{"formula": "hexagonal TiWCo6", "sg": "P-6m2, #187", "xc": "PET-OMat-S (machine-learned potential)", "remark": "without LO-TO splitting", "highest zone-center phonon frequency [cm⁻¹]": 287}
{"formula": "tetragonal ordered Hf0.5Zr0.5O2", "sg": "P-4m2, #115", "case": "(001) plane strained biaxially by +1.6%, remaining dimensions unchanged", "xc": "PBEsol", "remark": "without LO-TO splitting", "highest zone-center phonon frequency [cm⁻¹]": 634}